Calculated properties

Task: estimate the PBE result for an orthorhombic barium fluoride(001) slab (8.0 Å film).
Answer: ionization potential (IP) 7.0 eV